Calculated properties

With r²SCAN, we obtain for Na$_{6}$InSn$_{2}$ (No. 166) an electrons per atom (filled shells, In 5s) of 1.3, a band centre from the Fermi level (filled shells, In 5s) of -5.74 eV, an electrons per atom (filled shells, In 5p) of 2.5, a band centre from the Fermi level (filled shells, In 5p) of -2.09 eV, an electrons per atom (filled shells, Sn 5s) of 1.6 and a band centre from the Fermi level (filled shells, Sn 5s) of -6.92 eV.
Calculations on TlCoUS$_{3}$ (No. 63) with r²SCAN yield an electrons per atom (filled shells, Tl 6s) of 1.9, a band centre from the Fermi level (filled shells, Tl 6s) of -5.49 eV, an electrons per atom (filled shells, Tl 6p) of 0.8, an electrons per atom (filled shells, Co 3d) of 7.6, a band centre from the Fermi level (filled shells, Co 3d) of -2.52 eV and an electrons per atom (filled shells, U 6d) of 2.5.
Calculations on Cs6Au2I3Br (C2/m) with r2SCAN+rVV10 yield an electrons per atom (filled shells, Br 4p) of 5.8 and a band centre from the valence band top (filled shells, Br 4p) of -1.34 eV.
Calculations on TiV$_{2}$O$_{7}$ (No. 205) with r²SCAN yield an electrons per atom (filled shells, Ti 3d) of 1.9, a band centre from the valence band top (filled shells, Ti 3d) of -3.27 eV, an electrons per atom (filled shells, V 3d) of 2.9, a band centre from the valence band top (filled shells, V 3d) of -3.27 eV, an electrons per atom (filled shells, O 2p) of 4.8 and a band centre from the valence band top (filled shells, O 2p) of -2.20 eV.
With r²SCAN, we obtain for MgCdGe$_{2}$P$_{4}$ (No. 82) an electrons per atom (filled shells, Cd 4d) of 10, a band centre from the valence band top (filled shells, Cd 4d) of -8.21 eV, an electrons per atom (filled shells, Ge 4s) of 1.3, a band centre from the valence band top (filled shells, Ge 4s) of -9.76 eV, an electrons per atom (filled shells, Ge 4p) of 2.4 and an electrons per atom (filled shells, P 3p) of 4.1.
With r²SCAN, we obtain for CaNi$_{2}$Ge (No. 59) an electrons per atom (filled shells, Ni 3d) of 9.0, a band centre from the Fermi level (filled shells, Ni 3d) of -1.99 eV, an electrons per atom (filled shells, Ge 4s) of 1.5, a band centre from the Fermi level (filled shells, Ge 4s) of -9.59 eV, an electrons per atom (filled shells, Ge 4p) of 3.6 and a band centre from the Fermi level (filled shells, Ge 4p) of -3.66 eV.
Calculations on C$_{18}$H$_{18}$O$_{2}$ (No. 2) with r2SCAN+rVV10 yield an electrons per atom (filled shells, C 2p) of 2.9, a band centre from the valence band top (filled shells, C 2p) of -4.41 eV, an electrons per atom (filled shells, H 1s) of 0.7, a band centre from the valence band top (filled shells, H 1s) of -5.06 eV, an electrons per atom (filled shells, O 2p) of 4.6 and a band centre from the valence band top (filled shells, O 2p) of -2.93 eV.
Calculations on NbNi$_{12}$Ge$_{3}$ (No. 123) with r²SCAN yield an electrons per atom (filled shells, Nb 4d) of 4.4, a band centre from the Fermi level (filled shells, Nb 4d) of -3.89 eV, an electrons per atom (filled shells, Ni 3d) of 8.9, a band centre from the Fermi level (filled shells, Ni 3d) of -2.27 eV, an electrons per atom (filled shells, Ge 4s) of 1.5 and a band centre from the Fermi level (filled shells, Ge 4s) of -10.04 eV.
Calculations on C14H16N2O4 (Pc) with r2SCAN+rVV10 yield an electrons per atom (filled shells, C 2p) of 2.7, a band centre from the valence band top (filled shells, C 2p) of -4.45 eV, an electrons per atom (filled shells, H 1s) of 0.6, a band centre from the valence band top (filled shells, H 1s) of -5.11 eV, an electrons per atom (filled shells, O 2p) of 4.7 and a band centre from the valence band top (filled shells, O 2p) of -3.04 eV.
Calculations on RbBa$_{2}$TeO$_{6}$ (No. 14) with r²SCAN yield an electrons per atom (filled shells, Te 5p) of 1.2, a band centre from the Fermi level (filled shells, Te 5p) of -4.50 eV, an electrons per atom (filled shells, O 2p) of 5.1 and a band centre from the Fermi level (filled shells, O 2p) of -1.76 eV.
Calculations on PbBi$_{2}$Se$_{4}$ (No. 166) with r2SCAN+rVV10 yield an electrons per atom (filled shells, Pb 6s) of 1.9, a band centre from the valence band top (filled shells, Pb 6s) of -7.38 eV, an electrons per atom (filled shells, Pb 6p) of 1.6, an electrons per atom (filled shells, Bi 6s) of 2.0, a band centre from the valence band top (filled shells, Bi 6s) of -10.46 eV and an electrons per atom (filled shells, Bi 6p) of 2.3.
With r2SCAN+rVV10, we obtain for SrPtBi (No. 109) an electrons per atom (filled shells, Pt 5d) of 9.3, a band centre from the Fermi level (filled shells, Pt 5d) of -2.80 eV, an electrons per atom (filled shells, Bi 6s) of 1.8, a band centre from the Fermi level (filled shells, Bi 6s) of -11.27 eV, an electrons per atom (filled shells, Bi 6p) of 4.0 and a band centre from the Fermi level (filled shells, Bi 6p) of -2.73 eV.